| compound | symmetry | case | theory | mixing energy [meV/atom] | interaction parameter [eV per shared site] | net spin moment [μB/atom] | density [g/cm³] | volume above Vegard's law [%] |
|---|---|---|---|---|---|---|---|---|
| MnPt0.25Rh0.75 | #221 | random substitutional alloy | r²SCAN | 18.7 | 0.199 | 0.00 | 10.55 | 0.2 |
| ScGe0.233Ga0.767 | #63 | random substitutional alloy | r²SCAN | -11.5 | -0.128 | 0.00 | 4.86 | -0.1 |